DFT results

Formula & Symmetry & Functional & Remark & Piezoelectric constant e$_{21}$ [C m⁻²] & Piezoelectric constant e$_{22}$ [C m⁻²] & Piezoelectric constant e$_{23}$ [C m⁻²] & Piezoelectric constant e$_{24}$ [C m⁻²] & Piezoelectric constant e$_{25}$ [C m⁻²] & Piezoelectric constant e$_{26}$ [C m⁻²] \\
\hline
YZr4O9 & P1 & r2SCAN and PBEsol+U & signs depend on the cell's orientation & -0.12 & 0.42 & -0.30 & 0.06 & -0.36 & 0.74 \\